hybrid DFT (HSE06) predicts that the Bi 4f7/2 core level of Aurivillius-phase SrBi2Ta2O9 (Cmc21) has a binding energy relative to the valence band maximum of 155.09 eV.